compound; space group; case; method; remark; result
ordered Cd0.4Hg0.6Te; #160; (0001) biaxial strain, ε = -1%; PBEsol; -; lowest optical-branch frequency at the BZ center (negative for an imaginary mode) 16.48 1/cm
Ag4Sn2Se3STe2; #1; -; MACE-MPA-0+D3(BJ) (machine-learned potential); -; lowest optical-branch frequency at the BZ center (negative for an imaginary mode) 18.46 1/cm
Al2SnS; I-42d; -; r2SCAN; -; "lowest optical-branch frequency at the BZ center (negative for an imaginary mode) 75.48 1/cm; ⟨ε∞⟩ 11.10; directionally averaged long-wavelength refractive index 3.332"
Ga3SbAs2; #119; -; r2SCAN; -; "lowest optical-branch frequency at the BZ center (negative for an imaginary mode) 62.78 1/cm; orientation-averaged phonon thermal conductivity at 300 K 23.69 W/m·K; phonon thermal conductivity κph in the plane normal to c at 300 K 25.97 W/m·K; mean phonon thermal conductivity κph at 300 K, excluding phonon-isotope scattering 24.18 W/m·K"
Cu3Au-type NbIr3; -; -; PET-MAD-S 1.6 (machine-learned potential); -; lowest optical-branch frequency at the BZ center (negative for an imaginary mode) 126.3 1/cm
SnCdSeTe; #26; constrained to the SnGeSeTe lattice; rVV10; -; lowest optical-branch frequency at the BZ center (negative for an imaginary mode) 19.00 1/cm
D03 Fe3Si; -; [110] axis strained uniaxially by -3.6%; MACE-MPA-0 (machine-learned potential); -; lowest optical-branch frequency at the BZ center (negative for an imaginary mode) 191.6 1/cm
VSe2; #61; -; r2SCAN; -; lowest optical-branch frequency at the BZ center (negative for an imaginary mode) 51.17 1/cm
Ag8CuNi; Cmmm; +3% biaxial strain in the (001) plane, other dimensions held; EAM (force field); -; lowest optical-branch frequency at the BZ center (negative for an imaginary mode) 48.50 1/cm
Be2SnGeP4; #82; -; PET-OMAD-S (machine-learned potential); -; lowest optical-branch frequency at the BZ center (negative for an imaginary mode) 110.1 1/cm
PtZn2; #164; constrained to the PtAu2 lattice; CHGNet 0.3.0 (machine-learned potential); -; lowest optical-branch frequency at the BZ center (negative for an imaginary mode) 45.77 1/cm
MgLiCuSnS4; #82; (001) biaxial strain, ε = +3%; HSE06; -; lowest optical-branch frequency at the BZ center (negative for an imaginary mode) 84.77 1/cm
LuRhAu2; P4/mmm; -; r2SCAN; -; lowest optical-branch frequency at the BZ center (negative for an imaginary mode) 94.18 1/cm
Ba2Ag3Ga; #25; -; r2SCAN; -; lowest optical-branch frequency at the BZ center (negative for an imaginary mode) 60.24 1/cm
WH; P63/mmc; -1.5% biaxial strain in the (0001) plane; r2SCAN; -; lowest optical-branch frequency at the BZ center (negative for an imaginary mode) 146.7 1/cm
Sn2SSeTe2; #156; ε_biax = +2% in the (0001) plane, all other strains zero; rVV10; doubtful: it relaxed to a cell whose proportions differ from the given one's by over 8%; lowest optical-branch frequency at the BZ center (negative for an imaginary mode) 15.57 1/cm